Calculated properties

Calculations on a surface Ir atom (bonded to 9 Ir, and to O of the adsorbate; 1.2 Å below the adsorbate-free surface's top heavy atom) beside intact adsorbed OH on (111) surface of iridium with 25% of its fcc hollows occupied by oxygen in a 2×2 superstructure (0.98 nm⁻² coverage) with r2SCAN on r2SCAN+rVV10 geometries yield an initial-state Bader charge of Ir (no core hole) of 0.29 e and a final-state partial charge on Ir from Bader analysis, including the charge of the core hole of 0.10 e.